Task: estimate the scalar-relativistic LDA result for an isolated pair of neutral C and La atoms (lowest electronic state found, classical scattering by the repulsive part of the potential, by centre-of-mass energy) (remark: not checked against measurements).
Answer: momentum-transfer cross section (at 100 eV) 2.85 Å², momentum-transfer cross section (at 300 eV) 1.67 Å², momentum-transfer cross section (at 1000 eV) 0.794 Å² and momentum-transfer cross section (at 3000 eV) 0.351 Å²

Q: What does scalar-relativistic r²SCAN give for a pair of neutral Mg and W atoms in vacuum (lowest-lying state found, classical elastic scattering, repulsive part of the interaction, vs. relative kinetic energy) (remark: not checked against measurements)?
A: The momentum-transfer cross section (at 100 eV) is 3.84 Å², the momentum-transfer cross section (at 300 eV) is 2.26 Å², the momentum-transfer cross section (at 1000 eV) is 1.15 Å² and the momentum-transfer cross section (at 3000 eV) is 0.579 Å².